DFT results

Crystal, Space group, Method, Remark, Result, measured
ZrPd2P2, P-3m1, r2SCAN, -, shear modulus 57 GPa; Young modulus 153 GPa, -
LuMnSi (201) surface, Pnma, r2SCAN, -, E_vac − E_F 3.68 eV, -
Rb₂Zn₃O₄, C2/c, r2SCAN, -, density 5.14 g/cc; E_hull (compound itself excluded from the hull) -29 meV atom⁻¹; cohesive energy per atom 3.46 eV per atom, -
NaInGeSe4, I-4, r2SCAN, -, density 4.36 g/cc; E_hull (compound itself excluded from the hull) 17 meV atom⁻¹; cohesive energy per atom 3.21 eV per atom, -
TiV3N4, Pm-3m, G0W0 from r²SCAN, -, inelastic lifetime τ of 2 eV electrons in the G0W0 approximation 2.4 fs; mean free path for inelastic scattering of 2 eV electrons at the G0W0 level 0.6 nm; mean free path for inelastic scattering of 5 eV electrons at the G0W0 level 0.253 nm; hot-hole lifetime at 2 eV (G0W0) 1.3 fs; hole IMFP at 2 eV (G0W0) 0.8 nm, -
CaAl₂Si₆O₁₆, P1, an optimally tuned hybrid, -, calculated E_g 8.88 eV, -
Zr₈O₃N₂, C2/m, r2SCAN, -, net magnetic moment μ 0.00 Bohr magnetons per atom, -
kesterite-type Ag₂ZnGeS₄, -, "r²SCAN, at 300 K with vibrations", -, r2SCAN volume at 300 K including vibrational effects 21.67 Å³/atom, -
Mg₂AgAlPo₄, I-42m, HSE06, -, calculated E_g 1.19 eV, -
Pb2Ti3O8, C2/m, r2SCAN, -, calculated Kane parameter E_p for the transition across the lowest direct bandgap 0.10 eV, -
Gd2Co7-type Th₂Fe₇, -, r2SCAN, -, maximum on-site magnetic moment 2.72 μB; magnetization 1.26 T; energetic preference for ferromagnetism over the lowest-lying alternative ordering 71 meV per magnetic atom, "Th2Fe7 (Ce2Ni7 type, P63/mmc): saturation moment per atom 1.07 μB (0 K)"
CdNpO₄, Cmmm, "HSE06, on the structure from r²SCAN", -, high-frequency relative permittivity 4.58, -
BaCu₄TiO(PO₄)₄, P42₁2, r²SCAN+U, -, density 4.21 g/cc; E_hull (compound itself excluded from the hull) -18 meV atom⁻¹, -
K₂Cu₃US₅, Cmcm, r²SCAN+rVV10, the magnetic order is undecided, maximum on-site magnetic moment 1.51 μB; magnetization 0.00 T; abs(P(E_F)) 0.00 %; energetic preference for ferromagnetism over the lowest-lying alternative ordering -3 meV per magnetic atom, -
SrNiF4, Cmc21, r²SCAN+U, -, density 4.59 g/cc; E_hull (compound itself excluded from the hull) 14 meV atom⁻¹, -
Sc4GeS3, I4/mmm, linear response in r²SCAN, -, λ_ep 0.33, -
titanium monoboride (TiB), Pnma, r2SCAN, -, density 4.60 g/cc; E_hull (compound itself excluded from the hull) -19 meV atom⁻¹; cohesive energy per atom 6.31 eV per atom; D(E_F) 0.45 per eV per atom, "density 4.5 g/cm³, cohesive energy 279 kcal/mol (298 K)"
CsAsTeO₆, P312, a fit to the RPA's screening (on r²SCAN's bands), -, reciprocal screening length 1.33 Å⁻¹, -
geversite (platinum diantimonide), -, "r²SCAN, intrinsic part, bands filled at 300 K", -, "unconventional spin Hall conductivity (r²SCAN, spin polarisation along the spin flow) 3 ħ/e S/cm; r2SCAN SHC -1 ħ/e S/cm", -
cubic sodium wolframate, -, "AMSET without the carriers' screening of phonons (r²SCAN's bands fitted to HSE06's, with spin-orbit coupling)", -, "relative contribution of polar optical phonons to electron scattering in the pure crystal at 600 K 79 %; best-to-worst-axis S²σ ratio at 600 K from AMSET, at the electron concentration that maximizes the best-axis S²σ 1.0; peak n-type thermoelectric power factor S²σ at 600 K along the most favorable axis, from AMSET 1.3 μW/(cm K²); electrical conductivity σ calculated with AMSET for 10¹⁹ cm⁻³ electron doping at 600 K 0.00 S/cm; μ_e (n = 10¹⁹ cm⁻³, 600 K, AMSET) 0.0 cm²/Vs", -
strontium gallate (SrGa₂O₄), P2₁/c, r2SCAN, -, "phonon mean free path at 50% cumulative lattice thermal conductivity at 300 K (BTE, r2SCAN) 23.7 nm; τ_4ph⁻¹/τ_tot⁻¹ for heat-carrying modes (r2SCAN-BTE, T = 300 K) 14.7 %", -
Nd3AsSe2, Immm, r²SCAN+rVV10, -, incompressibility 80 GPa, -
La₃Sc₅O₁₂, Ia-3d, HSE06+D3, -, ΔE_f -3.70 eV per atom, -
κ-Hf₉Mo₄B, -, r²SCAN+rVV10, -, "current spin polarization P (majority minus minority) 0.00 %; Fermi velocity (RMS average) 2.29 10⁵ m/s; lowest Drude plasma frequency in any crystal direction 1.71 eV; bulk resistivity times mean free path, ρ_0λ 31.6 10⁻¹⁶ Ω m²; resistivity–mean free path product along the most favorable axis 21.6 10⁻¹⁶ Ω m²; ρλ figure of merit along the least favorable axis 41.1 10⁻¹⁶ Ω m²", -